- bulk 2H-MoS2, Fe interstitial migration, q = 0, unpaired electrons: 2: r2SCAN (remark: By the program's test, r2SCAN's top is a crossing of two electronic states, and not a smooth saddle; In r2SCAN, at the highest saddle, 1.0 electrons are in levels that lie above the host's conduction edge or under 0.15 eV below it, so they may be the host's, and the defect may not hold this charge there) migration barrier (within the (0 0 1) plane) 0.63 eV, upper bound on the migration barrier (in all three dimensions) 3.61 eV
- BaNiO2 in Cmcm, no. 63, N incorporated on the O sublattice: r2SCAN with HSE06 band edges transition level above valence band (0/-1) 1.60 eV, transition level below conduction band (0/-1) 1.08 eV
- NiAl2O4 in P4122, no. 91, (1 1 0) slab, terminated by half a plane of Al, with Ni2Al2O6 beneath: r2SCAN+U moment within spheres of topmost atoms (Ni) 1.66 μB
- RbZn2(HPO4)(PO4) in P-1, no. 2, (0 1 0) slab, O-terminated, with ZnO beneath: r2SCAN surface energy 0.50 J/m²
- Ga4NbO8 in C2/m, no. 12, (0 1 0) slab, terminated by GaO1.5 (out of Ga4NbO8), with Ga3NbO6.5 (out of Ga4NbO8) and Ga4NbO8 beneath, from the bulk band edges: r2SCAN electron affinity 4.16 eV
- PtxNi1−xTe2 (x = 0.75) in P-3m1, no. 164, random solid solution: r2SCAN+rVV10 volume 24.5 Å³ per atom
- PbxMg1−xS (x = 0.891) in Fm-3m, no. 225, random solid solution: HSE06 computed band gap 1.20 eV
- BiPS4 in Ibca, Zr on Bi's site, site 8e at 0 0.25 0.11, in the growth that favours it most: r2SCAN+rVV10 with HSE06 band edges (remark: further charges may be stable) formation energy with Fermi level at valence band top (charge +1) -0.92 eV
- tulameenite (FePt2Cu), (1 1 1) slab, FePt2Cu-terminated, with FePt2Cu beneath: r2SCAN tensile surface stress averaged over directions 3.0 N/m
- Y5Mg13Cu5 in Cmcm, no. 63, (0 2 1) slab, Mg-terminated, with MgCu beneath: r2SCAN work function 3.35 eV
- Li2Sr3 in P42/mnm, (101) surface, ending in Sr over Li: r2SCAN surface energy 0.42 J/m²
- Ce3CI5 in P-1, (001) surface, ending in I over I and I: r2SCAN moment within spheres of topmost atoms (Ce) 1.16 μB
- MnGaSn in I4/mmm, no. 139, (1 0 1) slab, terminated by half a plane of Mn, with Sn beneath: r2SCAN surface energy 1.02 J/m²
- zircon-type ScAsO4 in I41/amd, N on O's site: r2SCAN with HSE06 band edges (remark: further charges may be stable) unpaired electrons (charge +3) 0.00, unpaired electrons (charge +2) 1, unpaired electrons (charge +1) 0.00, unpaired electrons (charge 0) 1, unpaired electrons (charge -1) 0.00
- BaPt2Sn2 in P21/m, (001) surface, ending in Pt over 2 Sn: r2SCAN work function 4.93 eV
- Hf3O3N2 in Cm, no. 8, interstitial H atom: r2SCAN with HSE06 band edges (remark: further charges may be stable) transition level above valence band (+1/-1) 2.82 eV, transition level below conduction band (+1/-1) 1.61 eV
- TiCl3 in C2/c, no. 15, (0 0 1) slab, terminated by 3 Cl, with 2 Ti, pattern: 2 of 2 that end so beneath: r2SCAN+U+rVV10 surface energy 0.10 J/m²
- In2Se5 in C2/m, (40-1) surface, ending in Se over Se and In, from the bulk band edges: HSE06 electron affinity 4.58 eV
- InPS4 in I-4, no. 82, Sn incorporated on the In sublattice: r2SCAN with HSE06 band edges (remark: further charges may be stable) zero phonon line (hole capture at charge -1) 1.85 eV, relaxation energy (hole capture at charge -1) 0.76 eV, mean phonon energy (hole capture at charge -1) 23 meV, lower bound on the Huang Rhys factor (hole capture at charge -1) 33.2, classical barrier to nonradiative capture (hole capture at charge -1) 0.39 eV, emission peak if radiative (hole capture at charge -1) 1.09 eV
- Sc2Te3 in Fddd, interstitial Te, in the growth that favours it most: r2SCAN+rVV10 with HSE06 band edges (remark: further charges may be stable) formation energy with Fermi level at valence band top (charge 0) 1.89 eV, formation energy with Fermi level at valence band top (charge -2) 3.88 eV
- zinc-blende ZnTe, vanadium interstitial migration, q = +2, unpaired electrons: 3: RPA+ on HSE06's orbitals (remark: The search reached its limit of time before it had tried every likely hop, so a lower path is likelier than usual; this method missed its lab check) migration barrier (in all three dimensions) 1.44 eV
- wurtzite AlN in P63mc, B on Al's site next to interstitial N: HSE06 (remark: the host may rearrange around B_Al–N_i(-3); B_Al–N_i(-3) may not be converged) net spin moment (charge -3) 0 μB
- rhombohedral YOF in R-3m, F vacancy: DD-RSH-CAM (remark: further charges may be stable) emission width at 300 K (hole capture at charge 0) 0.78 eV
- Pb2ZrTiO6 in I4mm, no. 107, (1 0 0) slab, terminated by 2 O, with Pb2ZrTiO2 beneath: r2SCAN tensile surface stress averaged over directions 0.7 N/m